Calculated properties

Crystal	Symmetry	Case	Theory	Remark	Surface energy per unit area [J/m²]	lab value
Cu12FeAl3S16	I-43m	(110) surface	r2SCAN	-	0.60	-
monoclinic Zn<sub>2</sub>HfTiN<sub>4</sub>(91-1) slab	Cc	-	PBEsol	-	1.35	-
CuCOBF4 (11-20) surface	R3m, rhombohedral	-	r²SCAN+U+rVV10	-	0.19	-
trigonal LiTiWCo<sub>2</sub>As<sub>3</sub>(01-14) slab	P3m1	NSP calculation	r2SCAN	may be polar	1.33	-
orthorhombic TiTaO<sub>3</sub>N(201) slab	P2<sub>1</sub>2<sub>1</sub>2<sub>1</sub>	-	r2SCAN	-	1.45	-
Cs6CdTl6Pb6	R-3	(11-20) surface	r2SCAN	may be polar	0.21	-
cubic SiC (carborundum)	Pa-3	(111)-oriented surface	r2SCAN	may be polar	1.99	SiC (phase not stated): mean surface energy = 2.8 J/m² (ceramic)
orthorhombic RaPrCuS<sub>3</sub>(011) slab	Pnma	-	r²SCAN+rVV10	-	0.84	-